DFT results

Task: estimate the rev-vdW-DF2//r2SCAN+rVV10 result for the reaction Si-H* + BuSH → Si-SBu* + H2 (BuSH = butanethiol) on H-terminated Si(100)-(2×1), one H per surface dimer atom (1.18 nm² supercell) (remark: not checked against measurements).
Answer: reaction energy to the adsorbed products, relative to the separated reactants -0.76 eV and reaction energy to the fully separated products, referenced to the separated reactants -0.78 eV